First-principles data

Within r2SCAN-D4//ωB97X-D3(BJ), the gas-phase ion-pair formation e⁻ + GaMe2(GeH3) → GaMe2⁺ + GeH3⁻ + e⁻ (remark: not checked against measurements) is found to have a 0 K thermochemical threshold energy of 7.20 eV.
the gas-phase dissociative ionization e⁻ + AlH2(iPr) → AlH2⁺ + iPr + 2 e⁻ was studied in CCSD(T)//ωB97X-D3(BJ) (remark: not checked against measurements), where its 0 K thermochemical threshold energy equals 10.15 eV.
Within r2SCAN-D4//ωB97X-D3(BJ), the gas-phase dissociative ionization e⁻ + Pd(allyl)2 → Pd(allyl) + allyl⁺ + 2 e⁻ (remark: not checked against measurements) is found to have a 0 K thermochemical threshold energy of 11.31 eV.
Within CCSD(T)//ωB97X-D3(BJ), the gas-phase dissociative electron attachment e⁻ + TiF(NMe2) → Ti(NMe2) + F⁻ (remark: not checked against measurements; a ground state's spin is unsure) is found to have a 0 K thermochemical threshold energy of 3.33 eV.
Within ωB97M-V//ωB97X-D3(BJ), the gas-phase dissociative electron attachment e⁻ + BCl2(dmp) → BCl2 + dmp⁻ (dmp: 3-dimethylaminopropyl) (remark: not checked against measurements) is found to have a 0 K thermochemical threshold energy of 5.47 eV.
the gas-phase dissociative electron attachment e⁻ + SiH2(PMe3) → SiH(PMe3)⁻ + H was studied in B2GP-PLYP-D3(BJ)//ωB97X-D3(BJ) (remark: not checked against measurements), where its 0 K thermochemical threshold energy equals 2.75 eV.
Within B2GP-PLYP-D3(BJ)//ωB97X-D3(BJ), the gas-phase DEA reaction PtO(OH) + e⁻ → Pt(OH)⁻ + O (remark: not checked against measurements; spin-contaminated) is found to have a 0 K thermochemical threshold energy of 2.35 eV.
the gas-phase dissociative ionization e⁻ + SiH2(NHtBu)2 → SiH2(NHtBu)⁺ + NHtBu + 2 e⁻ was studied in B2GP-PLYP-D3(BJ)//ωB97X-D3(BJ) (remark: not checked against measurements), where its 0 K thermochemical threshold energy equals 10.39 eV.